DFT (r2SCAN) run on O-site F dopant in a-InGaZnO4 (270 K/ps quench), nearest neighbors of the original O atom: Ga (1.84 Å), Zn (1.98 Å), Zn (2.15 Å), In (2.20 Å) (remark: a learned potential made the glass; not checked against measurements; one site in one model) finished: O vacancy filling energy relative to ½F2 (q = 0 empty, q = +1 filled, EF at the CBM, negative if exothermic) = -4.61 eV, O vacancy filling energy relative to ½F2 (q = +2 empty, q = +1 filled, EF at the CBM, negative if exothermic) = -4.85 eV